Formula & Symmetry & System & Functional & Result \\
\hline
BaMg4Ga2Si & P4/mmm & - & r2SCAN & D(E) averaged from about 0.2 eV below to about 0.2 eV above E_F 0.328 states/eV per atom \\
PtCuF6 & #148 & uniaxially strained by +1% along [0001] & MS1 & D(E) averaged from about 0.2 eV below to about 0.2 eV above E_F 0.615 states/eV per atom; spin polarization around the Fermi energy -100 %; maximum local spin moment 0.808 μB \\
BiScS2 & #15 & uniaxial strain ∥ [010]: -2.4%, transverse dimensions constant & rMS-RPBEl & D(E) averaged from about 0.2 eV below to about 0.2 eV above E_F 0.120 states/eV per atom \\
Ti3S & Cmcm & - & PBEsol & D(E) averaged from about 0.2 eV below to about 0.2 eV above E_F 0.752 states/eV per atom; Voigt–Reuss–Hill shear modulus 75.74 GPa; Young's modulus E in the Hill approximation 195.1 GPa; ν_H 0.288; polycrystalline P-wave velocity 7.121 km s⁻¹; polycrystalline transverse sound velocity 3.888 km s⁻¹ \\
ordered SnS0.2Se0.6Te0.2 & #160 & fixed Ge5SSe3Te cell & TM & D(E) averaged from about 0.2 eV below to about 0.2 eV above E_F 0.185 states/eV per atom \\
NiTiSi4 & #123 & - & r2SCAN+rVV10 & D(E) averaged from about 0.2 eV below to about 0.2 eV above E_F 0.351 states/eV per atom; isotropically averaged Drude plasma energy 3.966 eV; intraband plasma energy for polarisation parallel to the basal plane 3.874 eV; free-carrier plasma energy in the c direction 4.145 eV; bulk resistivity × MFP, directional mean 16.43 10⁻¹⁶ Ω m²; product of resistivity and electron mean free path in the ab plane 17.95 10⁻¹⁶ Ω m² \\
AgIrTe4 & #10 & 1 GPa & LDA & D(E) averaged from about 0.2 eV below to about 0.2 eV above E_F 0.404 states/eV per atom \\
ZnNi & R-3m & - & r2SCAN & D(E) averaged from about 0.2 eV below to about 0.2 eV above E_F 0.680 states/eV per atom; isotropically averaged Drude plasma energy 4.801 eV; intraband plasma energy for polarisation parallel to the basal plane 4.046 eV; free-carrier plasma energy in the c direction 6.033 eV; bulk resistivity × MFP, directional mean 9.040 10⁻¹⁶ Ω m²; product of resistivity and electron mean free path in the ab plane 12.08 10⁻¹⁶ Ω m² \\
Ir2Nb3Zr3 & #25 & - & r2SCAN & D(E) averaged from about 0.2 eV below to about 0.2 eV above E_F 0.810 states/eV per atom \\
CuGaAl & I4mm & - & LDA & D(E) averaged from about 0.2 eV below to about 0.2 eV above E_F 0.335 states/eV per atom; ⟨v_F⟩ 12.06 10⁵ m/s \\
Sn2Pd & #225 & - & r2SCAN+rVV10 & D(E) averaged from about 0.2 eV below to about 0.2 eV above E_F 0.355 states/eV per atom; ⟨v_F⟩ 10.29 10⁵ m/s \\
VTiP & #59 & - & r2SCAN & D(E) averaged from about 0.2 eV below to about 0.2 eV above E_F 0.581 states/eV per atom \\
CrIr3 & Pm-3m & +1.5% biaxial strain in the (110) plane, other dimensions held & LDA (VWN) & D(E) averaged from about 0.2 eV below to about 0.2 eV above E_F 0.781 states/eV per atom; ⟨v_F⟩ 5.260 10⁵ m/s; spin polarization around the Fermi energy 40.88 %; maximum local spin moment 1.589 μB \\
Ge2Sn5Si & Cmm2 & -1.5% biaxial strain in the (001) plane & r2SCAN & D(E) averaged from about 0.2 eV below to about 0.2 eV above E_F 0.065 states/eV per atom; strain-induced change in total energy 3.815 meV per atom; average of the two in-plane principal stresses (tension taken as positive) -1.348 GPa \\
ordered Ba0.5Ca0.5ZnGe & #164 & - & PBEsol & D(E) averaged from about 0.2 eV below to about 0.2 eV above E_F 0.208 states/eV per atom; Voigt–Reuss–Hill shear modulus 34.74 GPa; Young's modulus E in the Hill approximation 84.16 GPa; elastic stiffness constant C11 123.8 GPa; elastic stiffness constant C12 24.19 GPa; elastic stiffness constant C13 34.11 GPa \\
Pd7Ti & #225 & +3% biaxial strain parallel to (001) & SCAN+rVV10 & D(E) averaged from about 0.2 eV below to about 0.2 eV above E_F 0.981 states/eV per atom \\
AlZnCu4TiSc & #123 & - & LDA & D(E) averaged from about 0.2 eV below to about 0.2 eV above E_F 0.377 states/eV per atom \\
PtTi & #63 & - & HSE06 & D(E) averaged from about 0.2 eV below to about 0.2 eV above E_F 0.450 states/eV per atom; ⟨v_F⟩ 2.822 10⁵ m/s \\
LaPtIrP2 & I-4m2 & - & vdW-DF2 & D(E) averaged from about 0.2 eV below to about 0.2 eV above E_F 1.012 states/eV per atom \\
NiAl2Si & #194 & - & HISS & D(E) averaged from about 0.2 eV below to about 0.2 eV above E_F 0.434 states/eV per atom \\
Zn2AlSrSi2 & #164 & fixed SrMgZn2Si2 cell & r2SCAN & D(E) averaged from about 0.2 eV below to about 0.2 eV above E_F 0.237 states/eV per atom; isotropically averaged Drude plasma energy 5.604 eV; intraband plasma energy for polarisation parallel to the basal plane 6.664 eV; free-carrier plasma energy in the c direction 2.325 eV; bulk resistivity × MFP, directional mean 17.24 10⁻¹⁶ Ω m²; product of resistivity and electron mean free path in the ab plane 12.50 10⁻¹⁶ Ω m² \\
TaAl5 & Cm & - & LDA (VWN) & D(E) averaged from about 0.2 eV below to about 0.2 eV above E_F 0.377 states/eV per atom \\
AlIr2ZrY & #119 & uniaxially strained by +2.4% along [001] & LDA & D(E) averaged from about 0.2 eV below to about 0.2 eV above E_F 0.688 states/eV per atom; axial stress under uniaxial loading (tensile positive) 3.654 GPa \\
TiIrRhPt & Pmmm & +3% uniaxial strain along [100] & HSE06 & D(E) averaged from about 0.2 eV below to about 0.2 eV above E_F 0.311 states/eV per atom; ⟨v_F⟩ 6.913 10⁵ m/s; strain-induced change in total energy 14.13 meV per atom; axial stress under uniaxial loading (tensile positive) 10.57 GPa \\